## Ga2NP (P-6m2, hexagonal)
rev-vdW-DF2 results
volume per atom: 17.8 A^3/atom